- cubic ordered Sn$_{0.5}$Si$_{0.5}$C$_{2}$N$_{4}$ (space group P-43m): r2SCAN+SOC (remark: doubtful: it includes the strain energy of another functional's geometry) excess enthalpy over a mechanical mixture of Pn-3m SiC$_{2}$N$_{4}$ and Pn-3m SnC$_{2}$N$_{4}$ -0.570 meV atom⁻¹